{"compound": "amorphous 77Ta2O5-23La2O3 (mol%)", "method": "r2SCAN+rVV10", "remark": "a learned potential made the glass", "Cahill minimum lattice thermal conductivity at 300 K [W/mK]": 0.72, "glass-limit thermal conductivity from Cahill's formula for T ≫ Θ_D [W/mK]": 0.77, "compressional wave velocity [km/s]": 3.96, "transverse acoustic velocity [km/s]": 2.10}